Calculated properties

crystal  symmetry  case  functional  remark  result
baddeleyite (zirconium oxide)  -  W-on-Zr substitution, charge 0, spin 1, about C1 symmetry, nucleus: Zr with 7 O at 2.06 to 2.26 Å, 3.45 Å from the atom with the most spin  DFT-HSE06  hardly checked against measurements for such a metal; the isotropic part lacks core polarization  b(⁹¹Zr) (axial hf coupling, A∥ = a + 2b) -0.36 MHz
quartz (silicon dioxide)  P3$_{2}$21  Zr-on-Si substitution complexed with a Zr-on-Si substitution, charge +1, spin 1/2, about C1 symmetry, nucleus: O with 2 Zr at 2.10 to 2.17 Å, with the most spin  r2SCAN on HSE06 geometries  in a test radical the isotropic part was over 25% off the all-electron value  isotropic ¹⁷O hyperfine constant A$_{iso}$ -89.7 MHz; ¹⁷O anisotropic hfi parameter (A∥ − a)/2 -123 MHz
gas-phase ion-pair formation e⁻ + W(CO)5(PMe3) → W(CO)5⁻ + PMe3⁺ + e⁻  -  -  PBE0-D3(BJ)//ωB97X-D3(BJ)  not checked against measurements  thermodynamic energy threshold E$_{thr}$ at 0 K 7.70 eV
bare Au(111) substrate  -  ordered monolayer of the thiol C6H5F9S (R-SH → RS* + ½ H2, R = 1H,1H,2H,2H-perfluorohexyl)  optB88-vdW on rev-vdW-DF2 geometries  not checked against measurements; without the metal adatoms that real thiolates bind; without the herringbone reconstruction; a small difference, which magnifies errors  differential reaction energy per molecule from 2.29 to 2.75 molecules/nm² (negative = favorable) -1.0 eV; differential reaction energy per molecule from 2.75 to 3.43 molecules/nm² (negative = favorable) -1.3 eV
amorphous InGaO_x (In/Ga = 1/2)  -  O atom (bonded to 3 Ga; 2.94 Å from the defect) at an O vacancy (charge +2; the missing O was bonded to 3 Ga; nearest metals Ga at 2.2 Å, Ga at 2.6 Å, Ga at 2.6 Å, Ga at 3.1 Å and Ga at 3.2 Å)  DFT-r2SCAN  not checked against measurements; a learned potential made the glass; includes a lasting rearrangement of the glass; without the cell's charged background, about 0.2 eV higher per unit of positive charge; with the core hole its sign may differ  initial-state contribution to the O 1s binding energy shift from the average over O atoms in the defect-free film 0.23 eV; initial-state O 1s core-level binding energy shift relative to the same atom in the defect-free structure 0.35 eV
wurtzite AlN  P63mc  Mg on Al's site next to Mg on Al's site, in its lowest form at each charge  DD-r2SCAN  not checked against measurements  trap level E$_{t}$ − E$_{v}$ (0/+) 0.50 eV; pressure coefficient of ε(+1/0) − E$_{V}$ -4 meV/GPa; d[E$_{C}$ − ε(+1/0)]/dP 48 meV/GPa
zinc-blende indium(III) arsenide  -  Sn-on-As substitution, defect charge +1, spin moment 2 μ$_{B}$, concentration 1·10²⁰ cm⁻³, neglecting scattering by free electrons and holes  HSE06 (partly with r2SCAN force constants) + T-matrix and Boltzmann transport  the same calculation in r2SCAN missed its lab check on dopants that give free carriers; the defect's scattering is probably a little low; leaves out scattering by the defect's spin or reorientation; rough, as its electronic state depends on the k-points  phonon thermal conductivity at 300 K with defect-induced force-constant changes but no mass difference 13.4 W/mK
adsorbate-free Pt(111)  -  C atom (bonded to 2 O and C) of intact adsorbed acetic acid, 0.94 nm⁻² coverage  r2SCAN ΔSCF on r2SCAN+rVV10 geometries  not checked against measurements  C 1s binding energy shift with respect to C bound to 2 O and another C in gaseous AcOH (adsorbate-free surface's work function added) -1.70 eV; C 1s XPS shift, initial-state part (ref. C bonded to 2 O and 1 C in AcOH gas, Φ of adsorbate-free surface added) 1.91 eV; core-hole relaxation part of the work-function-corrected ΔE$_{B}$(C 1s) w.r.t. C attached to 2 O and C in gas-phase AcOH (adsorbate-free surface's φ added) -3.61 eV